compound; space group; case; method; result
Nb5 Ta2; No. 139; -; DFT (PBEsol); density of states N(E) averaged over approximately EF ± 0.4 eV 1.381 states/eV per atom
Au1 Sb3 Sn4; No. 31; (010) surface, film thickness 8.0 Å; r2SCAN meta-GGA; EA 4.29 eV
barium hexafluoronickelate(IV); -; slab model of the (11-20) surface, roughly 11 angstroms thick; HSE12; EA 6.71 eV
Ge1 In1 Te3; No. 162; -; rVV10; ΔEf -0.16 eV atom⁻¹
gallium arsenide; No. 136; Ge incorporated on the As sublattice (Ge_As), 1 out of 16; MACE-MPA-0 (machine-learned potential); substitution energy E_sub 0.77 eV
delafossite PtCoO₂; -; Ca incorporated on the Pt sublattice (Ca_Pt), 14.3% Ca substitution; HSE06 hybrid DFT; density of states N(E) averaged over approximately EF ± 0.4 eV 0.080 states/eV per atom
Al1 Au4 Y5; No. 123; (101) surface, film thickness 7.0 Å; PET-OMat-S (machine-learned potential); surface energy γ 1.10 J/m^2
B4 C1 O4; No. 82; (110) surface, film thickness 16.1 Å; DFT-LDA; ionization potential (IP) 7.20 eV